DFT results

[PBEsol] PdAg2F4, (010) surface slab, thickness ≈ 9 Å, indices referred to the ordered cell: ionization potential (IP) = 5.93 eV
[r2SCAN] α-NaVO3 (space group C2/c), (001) surface, 11.1 Å film: ionization potential (IP) = 7.13 eV
[LDA] orthorhombic Sn4AuRb3 (space group Pmmn), (100)-oriented surface, 10.6 Å thick layer: ionization potential (IP) = 2.79 eV
[HSEsol+SOC] In4Se3S, Ga_In (site 1 of 4) in a sheet, with 25% gallium: ionization potential (IP) = 6.48 eV
[rev-vdW-DF2] VOF2 (space group Imm2), sheet, 1 layer: ionization potential (IP) = 6.72 eV
[LDA] trigonal lead(II) iodide (space group P3m1), isolated sheet, 1L: ionization potential (IP) = 6.54 eV
[HSE03] RhInO3 perovskite, (001)-oriented surface, 10.5 Å thick layer: ionization potential (IP) = 5.75 eV
[PBEsol] monoclinic TlCsTeSe2 (space group C2/m), (010)-oriented surface, 10.7 Å thick layer: ionization potential (IP) = 3.83 eV
[HSE06] monoclinic Mg3SeTe2 (space group Cc), (010)-oriented surface, 20.0 Å thick layer: ionization potential (IP) = 6.30 eV
[vdW-DF3-opt2] rhombohedral Al4GaN2As3 (space group R3m), (11-20)-oriented surface, 7.3 Å thick layer (remark: doubtful: the cells may differ in a second way, such as a distortion that only some of them made, so their differences needn't come from the stated change): ionization potential (IP) = 5.22 eV
[HSE06] In4AlSb5 (space group I-4m2), (100) surface, 4.6 Å film: ionization potential (IP) = 5.19 eV
[r2SCAN] Ca2PbBr6 (space group P-31m), (10-10) surface, 12.6 Å film: ionization potential (IP) = 6.71 eV
[PBEsol+D3(BJ)] monoclinic Ga2TeSe (space group C2/m), isolated sheet, number of layers: 2: ionization potential (IP) = 4.96 eV
[HSE06] trigonal AlGaInAs3 (space group P3m1), (11-20)-oriented surface, 10.3 Å thick layer: ionization potential (IP) = 5.47 eV
[r2SCAN] SnI2O6F2, P_O (site 1 of 3) in a sheet, 1 of 18 replaced (remark: doubtful): ionization potential (IP) = 6.74 eV
[N12-SX] rhombohedral copper indium sulfide (space group R3m), (11-20)-oriented surface, 9.7 Å thick layer: ionization potential (IP) = 5.08 eV; vs experimental value: CuInS2 (I-42d): ionisation energy 5.05 eV